First-principles data

CH2CH2I adsorbed on Mo(110) with a precoverage of 10.7 CO nm⁻², 1.12 nm² cell by rev-vdW-DF2 => shortest bond from adsorbate C to surface Mo 2.28 Å, shortest bond from adsorbate I to surface Mo 2.78 Å, longest C-H bond length within the adsorbate 1.11 Å, C-C bond length within the adsorbate 1.50 Å, C-I bond length within the adsorbate 2.23 Å